Compound & Space group & Case & Theory & Remark & ΔE_f [eV] \\
\hline
trigonal TiMoSeTe3 & P3m1, #156 & neutral V_Se (site 1 of 2), vs. pure elements, 36 atoms/cell & MACE-MPA-0 (machine-learned potential) & doubtful: it includes the strain energy of another functional's geometry & 2.11 \\
Ba2PI & R-3m & neutral P-on-I antisite, 28-atom cell, from the pure elements & r2SCAN+D4 & - & 4.45 \\
trigonal Zr2Pt3S5Se5 & P3m1, #156 & neutral Se_i, vs. pure elements, 45 atoms/cell & optB88-vdW & doubtful: it includes the strain energy of another functional's geometry & 1.95 \\
rhombohedral Ga3PSb2 & R3, #146 & neutral V_Sb (site 2 of 2), vs. pure elements, 24 atoms/cell & SCAN+rVV10 & doubtful: it includes the strain energy of another functional's geometry & 2.10 \\